SevenNet-l3i5+D3(BJ) (machine-learned potential) gives the (100) surface of KLiZnTe2 (C2/m) (12.0 Å film) a surface energy of 0.4 J m⁻².
EAM (force field) predicts that the Au₇Ag₂ (0001) surface (P3̄1m, no. 162) (film 14.2 angstroms in thickness) has a surface energy of 1.0 J m⁻².
SevenNet-0 (machine-learned potential) gives the (100) surface of CaCu2As2 (P4/nmm) (6.2 Å film) a surface energy of 0.5 J m⁻².
optB88-vdW gives the (111) surface of L12 TiIr3 (Pm-3m) (8.9 Å film) a surface energy of 2.8 J m⁻².
DFT (LDA) gives the orthorhombic potassium cyanide (001) surface (Pmmn, no. 59) (film 10.5 angstroms in thickness) a surface energy of 0.5 J m⁻².
DFT (r2SCAN) gives the (001) surface of Ta3Zn2N (P4132) (6.9 Å film) a surface energy of 2.9 J m⁻².
DFT-PBEsol predicts that the (11-20) surface of SrNi2Ge (R-3m) (6.1 Å film) has a surface energy of 1.3 J m⁻².
DFT-PBEsol predicts that the NaCl-type plutonium monoantimonide (110) surface (film 10.9 angstroms in thickness) has a surface energy of 1.2 J m⁻².
PET-OMat-S (machine-learned potential) gives the ZrCuGe (001) surface (Pnma, no. 62) (film 7.3 angstroms in thickness) a surface energy of 1.8 J m⁻².
hybrid DFT (HSE06) predicts that the (010) surface of Sr2Ni2As2N (C2/m) (7.9 Å film) (remark: doubtful: it includes the strain energy of another functional's geometry) has a surface energy of 0.9 J m⁻².
HISS predicts that the HgZn₄Se₂Te₃ (112̄0) surface (R3m, no. 160) (film 6.3 angstroms in thickness) (remark: doubtful: it includes the strain energy of another functional's geometry) has a surface energy of 0.3 J m⁻².
HISS gives the KAuS₃ (001) surface (C2/c, no. 15) (film 13.8 angstroms in thickness) (remark: doubtful: it includes the strain energy of another functional's geometry) a surface energy of 0.1 J m⁻².
PET-OMat-S (machine-learned potential) gives the Ba₂CN₂Br₂ (010) surface (C2/m, no. 12) (film 9.2 angstroms in thickness) a surface energy of 0.3 J m⁻².
DFT (r2SCAN) gives the KTiS₂ (112̄0) surface (R3m, no. 160) (film 3.5 angstroms in thickness) (remark: doubtful: the cell's symmetry or starting geometry may have kept it from a lower structure) a surface energy of 0.3 J m⁻².
hybrid DFT (HSE06) predicts that the V₄W₅ (010) surface (C2/m, no. 12) (film 6.5 angstroms in thickness) (remark: doubtful: it includes the strain energy of another functional's geometry) has a surface energy of 3.5 J m⁻².
DFT (LDA) gives the V₂Fe (101̄0) surface (P3̄m1, no. 164) (film 14.0 angstroms in thickness) (remark: doubtful: it includes the strain energy of another functional's geometry) a surface energy of 3.5 J m⁻².
DFT-PBEsol gives the PrCu₂Sn₂ (100) surface (P4/nmm, no. 129) (film 6.6 angstroms in thickness) a surface energy of 1.1 J m⁻².
DFT-PBEsol predicts that the thortveitite-type calcium pyroarsenate (110) surface (C2/m, no. 12) (film 5.5 angstroms in thickness) (remark: doubtful: the cells may differ in a second way, such as a distortion that only some of them made, so their differences needn't come from the stated change) has a surface energy of 0.6 J m⁻².
DFT (r2SCAN) gives the Ir₃Co₄ (112̄0) surface (R3m, no. 160) (film 5.2 angstroms in thickness) (remark: doubtful) a surface energy of 2.6 J m⁻².
DFT-PBEsol gives the Zr₂CoGe₂ (010) surface (C2/m, no. 12) (film 7.9 angstroms in thickness) a surface energy of 2.3 J m⁻².
DFT-PBEsol gives the (010) surface of W2CoNi (C2/m) (5.5 Å film) a surface energy of 2.9 J m⁻².
hybrid DFT (HSE06) gives the TiNi₂Si₆ (101̄0) surface (P3̄m1, no. 164) (film 12.8 angstroms in thickness) (remark: doubtful: it includes the strain energy of another functional's geometry) a surface energy of 1.5 J m⁻².
DFT-PBEsol predicts that the (110) surface of Ti4TaCo5 (P4/mmm) (8.2 Å film) has a surface energy of 2.1 J m⁻².
DFT (r2SCAN) gives the (001) surface of FeAsTe (P21/c) (11.2 Å film) a surface energy of 1.0 J m⁻².